Calculated properties

Within DFT-HSE06, fluorine incorporated on the oxygen sublattice (site 5 of 5) in cobalt pyroborate (Co$_2$B$_2$O$_5$) (P$\bar{1}$, No. 2) (on 1 of 20 sublattice sites) is found to have a unit cell dimension a of 3.220 angstrom, a b of 6.163 angstrom, a c-axis lattice parameter of 9.285 angstrom, a ⟨d$_{NN}$⟩ at the dopant site of 1.382 angstrom and an atomic volume change ΔΩ/Ω$_0$ of 1.732 %. La$_8$Ir$_5$Ni (I$\bar{4}$, No. 82) was studied in DFT-r2SCAN, where its unit cell dimension a equals 8.982 angstrom and its c-axis lattice parameter equals 8.984 angstrom. Magnesium incorporated on the manganese sublattice in MnIr$_3$ (I4/mmm, No. 139) (on 1 of 8 sublattice sites) was studied in DFT-r2SCAN, where its unit cell dimension a equals 3.823 angstrom, its c-axis lattice parameter equals 7.669 angstrom, its mean distance between the dopant and its 12 nearest neighbours equals 2.732 angstrom and its atomic volume change ΔΩ/Ω$_0$ equals 0.423 %. Hg substituting for Al (site 2 of 2) in In3Al2As2Sb3 (Cm) (1 in 6) was studied in DFT-r2SCAN, where its unit cell dimension a equals 7.584 angstrom, its b equals 4.381 angstrom, its c-axis lattice parameter equals 18.39 angstrom, its mean distance between the dopant and its 4 nearest neighbours equals 2.769 angstrom and its atomic volume change ΔΩ/Ω$_0$ equals 0.381 %.